Calculated properties

When RhPd8Au2 in C2/m is calculated with DFT-r2SCAN, the plasma energy ħω_p is 4.89 eV, the root-mean-square Fermi velocity is 3.79 ×10⁵ m/s, the λ × ρ_0 is 10.9 ×10⁻¹⁶ Ω m², the ω_p,min is 4.73 eV, the highest plasma frequency ω_p in any direction is 5.02 eV and the best-axis ρλ is 9.94 ×10⁻¹⁶ Ω m².
When triclinic C16H15N3O3S in P-1 is calculated with DFT-HSE06, the calculated bandgap is 2.71 eV.
We ran r2SCAN+rVV10 shifted to the HSE06 gap on CuAuCl4 in C2/c and found that its calculated optical absorption onset relative to E_g is 0.03 eV, its direct absorption onset at α = 10 μm⁻¹ is 1.59 eV, its direct-transition absorption coefficient α(589 nm) is 48 per μm and its theoretical maximum power conversion efficiency of a 0.5 μm thick solar cell from direct absorption is 30.7 %.
We ran r2SCAN+rVV10 on rhombohedral CuSbSe2 in R3m and found that its real dielectric function ε_1(633 nm) is 6.2 and its optical dielectric constant (imaginary part, 633 nm) is 20.
We ran DFT-r2SCAN on orthorhombic Sc-Co-Cu compound ScCoCu in Imma and found that its principal component of the electric field gradient at the scandium site is 1.06 ×10²¹ V/m², its η_Q(Sc) is 0.83, its magnitude of e²qQ/h at the Sc site is 5.65 MHz, its highest ν_NQR(Sc) is 1.12 MHz, its principal component of the electric field gradient at the cobalt site is 1.94 ×10²¹ V/m² and its η_Q(Co) is 0.96.
We ran DFT-r2SCAN on Ca8MgRh2 in C2/m and found that its density of states at the Fermi energy is 0.65 per eV per atom.
We ran DFT-r2SCAN on tetragonal scandium nickel silicide Sc5Ni2Si in I4/mcm and found that its elastic tensor component C11 is 123 GPa, its elastic tensor component C12 is 75.7 GPa, its elastic tensor component C13 is 76.3 GPa, its elastic tensor component C33 is 99.0 GPa, its elastic tensor component C44 is 44.4 GPa and its elastic tensor component C66 is 31.9 GPa.
We ran DFT-r2SCAN on monoclinic Pd-Ag-Au compound Pd2Ag4Au5 in C2/m and found that its unscreened free-carrier plasma energy ħω_p is 6.48 eV, its minimum unscreened ħω_p over polarizations is 5.34 eV, its plasmonic FOM (−Re ε/Im ε) at 633 nm is 0.90, its total solar absorptance of an opaque surface is 29 %, its daylight transmittance of a 10 nm film is 36 % and its spectral width of the indefinite-permittivity range is 0.00 eV.
When monoclinic CaLaMnMoO6 in Pc is calculated with r2SCAN+U, the mean Bader atomic volume of calcium is 11.8 Å^3, the mean Bader atomic volume of lanthanum is 17.6 Å^3, the mean Bader atomic volume of manganese is 9.3 Å^3, the mean Bader atomic volume of molybdenum is 9.2 Å^3 and the mean Bader atomic volume of oxygen is 13.0 Å^3.
When rhombohedral Ir-Ga compound Ir3Ga4 in R-3m is calculated with DFT-r2SCAN, the σ_abs/V for a small spherical nanoparticle in water at λ = 400–700 nm is 19 μm²/μm³ and the σ_abs/V for a small spherical nanoparticle in water at λ = 700–1350 nm is 6.5 μm²/μm³.
We ran DFT-r2SCAN on tetragonal Rh-Co-Sn compound Rh2CoSn in I4/mmm and found that its principal component of the electric field gradient at the rhodium site is 2.00 ×10²¹ V/m², its η_Q(Rh) is 0.00, its principal component of the electric field gradient at the cobalt site is -0.96 ×10²¹ V/m², its η_Q(Co) is 0.00, its magnitude of e²qQ/h at the Co site is 9.77 MHz and its highest ν_NQR(Co) is 2.09 MHz.
We ran DFT-r2SCAN on rhombohedral yttrium plutonium arsenide YPuAs2 in R-3m and found that its density of states at the Fermi energy is 0.087 per eV per atom.